First-principles data

PdTaTe$_2$ [P2$_1$/c, monoclinic], two-dimensional crystal, 1 ML by rVV10 → work function 4.49 eV
In$_6$MgSn$_2$(0001) surface [P$\bar{3}$m1, trigonal], thickness t = 9.9 Å by DFT (LDA) → work function 3.86 eV
RuRhAlSi [F-43m], (110) surface, 10.4 Å film by DFT-r2SCAN → work function 4.92 eV
CoGe$_2$RuY(100) surface [I$\bar{4}$m2, tetragonal], thickness t = 4.0 Å by DFT-PBEsol → work function 4.42 eV
SrPt2ZnGe, (100) film, about 9 Å thick (on the ordered crystal's own axes) by HSE12s → work function 3.72 eV
MoSe$_4$Sn [Cm, monoclinic], two-dimensional crystal, 1 ML by DFT (LDA) → work function 5.65 eV
MnNi3Ga2 [P-3m1], (11-20) surface, 8.1 Å film by DFT-HSE06 → work function 4.62 eV
BaInRh$_2$(10$\bar{1}$0) surface [R$\bar{3}$m, rhombohedral], thickness t = 8.0 Å by DFT-PBEsol → work function 3.41 eV